First-principles data

methylated a-SiO₂ (SiOCH model) with 2.8 Si-CH₃ and 1.4 OH per nm², reaction O-H* + Ir(MeCp)(chd) → O-Ir(chd)* + MeCpH (Ir(MeCp)(chd) = (1,3-cyclohexadiene)(methylcyclopentadienyl)iridium), 1.45 nm² supercell by r2SCAN+rVV10 (remark: this method missed its lab check on barriers; one patch of a glass that a learned potential made; the slab may have a lower form) => energy barrier with respect to the adsorbed state 1.57 eV, ΔETS (vs. separated reactants) 0.76 eV
hydroxylated wurtzite ZnO(0001), with 5.6 bridging OH per nm², MoO2Cl2 adsorbed on a full inhibitor layer of butanethiol (bound by BuSH + OH* → C4H9S* + H2O; 5.5 per nm²), less one molecule per cell,, 1.44 nm² cell by r2SCAN+rVV10 (remark: it binds more strongly between the inhibitors; the polar slab has an unscreened field) => closest approach of the molecule's Mo to any inhibitor H atom 3.16 Å, height of the precursor's Mo relative to the undisturbed layer's topmost non-H atom 1.1 Å, total Bader charge of the adsorbed molecule -0.02 e
clean Ru(0001) surface, reaction Co(CO)3(NO) → Co(CO)2(NO)* + CO* at a full inhibitor layer of (dimethylamino)trimethylsilane (bound by SiMe3(NMe2) → SiC5H14N* + ½ H2; 1.9 per nm²), 1.57 nm² supercell, gas pressure 10 Pa by transition-state theory on r2SCAN+rVV10 (remark: not checked against measurements; from a constrained structure, not a true saddle; the inhibitors move aside, over an unknown barrier; the top may be a constrained point on the way into the layer; with estimated vibrations) => Arrhenius Ea of the reaction from the adsorbed state at 250 °C 0.43 eV, log10 A (s⁻¹), reaction from the adsorbed state, 250 °C 10.6, log k (base 10, k in s⁻¹) for the surface reaction from the adsorbed state at 250 °C 6.5, base-10 logarithm of the reverse rate coefficient in s⁻¹ at 250 °C -23.1, base-10 logarithm of the reactive sticking coefficient, 250 °C -7.4
GaN(0001) with 75% of the surface Ga atoms bearing OH and 25% bearing H₂O, Mo(CO)6 adsorbed, 1.05 nm² supercell by optB88-vdW//r2SCAN+rVV10 (remark: not checked against measurements; the polar slab has an unscreened field; the slab has a lower form) => adsorption energy for molecular (undissociated) adsorption, negative if favourable -0.51 eV
clean W(110) surface, reaction [C6H5N]H* + Mo(NMe2)4 → [C6H5N]Mo(NMe2)3* + HNMe2 (Mo(NMe2)4 = tetrakis(dimethylamido)molybdenum) at a full inhibitor layer of aniline (bound by aniline → C6H6N* + ½ H2; 2.7 per nm²), less one molecule per cell,, 1.48 nm² supercell, gas pressure 10 Pa by transition-state theory on r2SCAN+rVV10 (remark: not checked against measurements; its electronic state is in doubt; with estimated vibrations) => log10(r_net / s⁻¹) per site at 150 °C, competing reactions neglected -6.6, log10(r_net / s⁻¹) per site at 250 °C, competing reactions neglected -6.5, log10(r_net / s⁻¹) per site at 350 °C, competing reactions neglected -6.4
NiSi(010) (bare, space group Pnma, shortest axis b), reaction Hf(NMe2)4 → C8H23HfN4* + H* (by C-H scission; Hf(NMe2)4 = tetrakis(dimethylamido)hafnium) at a full inhibitor layer of aniline (bound by aniline → C6H6N* + H*; 2.7 per nm²), less one molecule per cell,, 1.13 nm² supercell, gas pressure 10 Pa by transition-state theory on r2SCAN+rVV10 (remark: not checked against measurements; an unconfirmed saddle; assumes that the H is carried off; the slab has a lower form; with estimated vibrations) => log10(r_net / s⁻¹) per site at 150 °C, competing reactions neglected -8.0, log10(r_net / s⁻¹) per site at 250 °C, competing reactions neglected -8.0, log10(r_net / s⁻¹) per site at 350 °C, competing reactions neglected -8.0
wurtzite CoO(0001) with 5.7 bridging OH per nm² (a model of cobalt's native oxide), reaction C6H11O* + H2 → C6H12O + H* at a full inhibitor layer of 3-hexyne (bound by hexyne + H* → C6H11*; 2.8 per nm²), 1.40 nm² cell, gas at 10 Pa by transition-state theory on rev-vdW-DF2//r2SCAN+rVV10 (remark: r2SCAN+rVV10 missed its lab check on layers' densities and losses; this method nearly closes the oxide's gap) => log10(r_net / s⁻¹) per site at 150 °C, competing reactions neglected -9.4, log10(r_net / s⁻¹) per site at 250 °C, competing reactions neglected -6.7, log10(r_net / s⁻¹) per site at 350 °C, competing reactions neglected -5.2, log10(r_net / s⁻¹) per site at 450 °C, competing reactions neglected -4.2
amorphous Ta₂O₅ with 4.7 OH/nm², functionalized by O-H* + MoO₂Br₂ → O-MoO₂Br* + HBr, reaction MoO2Br* + H2 → MoHOBr(OH)*, 1.27 nm² supercell by r2SCAN+rVV10 (remark: one patch of a glass that a learned potential made; the precursor's own reaction is doubtful; the reference surface relaxed to a lower form; the slab has a lower form) => H–O separation at the saddle point for the bond that forms 1.27 Å, Mo–H separation at the saddle point for the bond that forms 1.89 Å, H-H distance at the transition state, for a bond that the reaction breaks 1.02 Å, lower bound on the magnitude of the imaginary vibrational frequency at the transition state 1421 cm⁻¹